[DFT (PBE)] NiTi(BO3)2 (space group #148): highest magnetic moment on any atom = 1.57 Bohr magnetons, net magnetization = 0.00 T, energetic preference for ferromagnetism over the lowest-lying alternative ordering = -9 meV per magnetic atom
[r2SCAN meta-GGA] Ba2Pd3O4Cl2 (space group #139) (remark: the magnetic order is undecided): highest magnetic moment on any atom = 0.08 Bohr magnetons, net magnetization = 0.02 T, energetic preference for ferromagnetism over the lowest-lying alternative ordering = 1 meV per magnetic atom
[r2SCAN meta-GGA] TiFeCo2 (space group #123): highest magnetic moment on any atom = 3.15 Bohr magnetons, net magnetization = 1.34 T, magnitude of the spin polarization at the Fermi level = 38 %, energetic preference for ferromagnetism over the lowest-lying alternative ordering = 32 meV per magnetic atom
[r2SCAN+rVV10] FeV2Se4 (space group #109): highest magnetic moment on any atom = 3.49 Bohr magnetons, net magnetization = 0.00 T